First-principles data

r2SCAN+rVV10 predicts that OsSBr9 (R3) has a net magnetization of 0.0 μ_B/atom. r²SCAN gives BaNb2V2O11 (R-3m, no. 166) an enthalpy of formation of -2.9 eV/atom. a learned potential, on a structure that the potential relaxed and DFT didn't predicts that LiCoGe (P4/nmm, no. 129) has an equilibrium volume V0 from ML force field relaxation only (no DFT relaxation) of 14.67 Å^3/atom, a formation energy from a machine-learning potential on its own relaxed structure without DFT relaxation of -0.289 eV/atom and a MLIP energy above competing phases (MLIP-relaxed structure, no DFT relaxation) of -5 meV/atom. HSE06 gives KScS2 (R-3m, no. 166) a calculated direct band gap of 3.72 eV.